Si(100)-(2×1), with one Cl on each dimer atom, etch step (*Si)2(*SiCl)Si• + CHF3(g) → (*Si)2(*SiCl)SiF + CHF2(g) (the dangling bond taking F from CHF3), 1.18 nm² cell / HSE06-D3(BJ)//r²SCAN+rVV10 with a CCSD(T) cluster correction (remark: not checked against measurements) / adsorption energy E_ads before reaction (negative = exothermic) -0.15 eV / reaction energy ΔEr (free reactants → free products) -0.24 eV / ΔE_rxn from isolated reactants to adsorbed products (before desorption) -0.35 eV / desorption energy of the gas-phase product 0.11 eV
initially bare rutile TiO2(110), after replacing 7.8 O per nm² by 2 F each, reaction O(surface) + F2(g) → 2 F(surface) + 1/2 O2(g), 1.15 nm² cell / r²SCAN+rVV10 (remark: not checked against measurements; a rebuilt layer, which a real surface needn't reach; sensitive to the slab's thickness) / mean energy change of the reaction on going from zero to this coverage -4.56 eV